DFT (PBEsol) gives ordered Si₀.₅Ge₀.₅ (Pm, #6) (remark: doubtful: it includes the strain energy of another functional's geometry) a ΔEf of 0.03 eV atom⁻¹.
DFT-LDA gives a Va_N⁰ center in TiHf₃C₃N (R3m, #160) (pure-element reservoirs, 32-atom supercell) (remark: doubtful: it includes the strain energy of another functional's geometry) a ΔEf of 4.63 eV.